Simulation summary

zincite (OZn), N-S pair (N(O)–S(O)), charge 0, spin 1/2, about Cs symmetry, nucleus: Zn with 3 O at 1.96 to 1.99 Å and 1 N at 1.97 Å, 1.97 Å from the atom with the most spin, mean of 2 alike; DD-PBE0 on HSE06 geometries (remark: the isotropic part lacks core polarization); isotropic part of the zinc-67 hyperfine coupling: -4.74 MHz; ⁶⁷Zn anisotropic hyperfine constant b (A∥ = a + 2b): 4.51 MHz
GaInO4Zn (P2/m), W-Zn pair (W(In)–Zn(Ga)), Ga and Zn ordered in rows, charge +1, spin 1/2, on the In site with 6 O at a mean 2.19 Å, about C1 symmetry, nucleus: Zn with 5 O at 1.96 to 2.25 Å, part of the defect, 3.68 Å from the atom with the most spin; HSE06 (remark: the isotropic part lacks core polarization); isotropic part of the zinc-67 hyperfine coupling: 1.20 MHz; ⁶⁷Zn anisotropic hyperfine constant b (A∥ = a + 2b): 0.07 MHz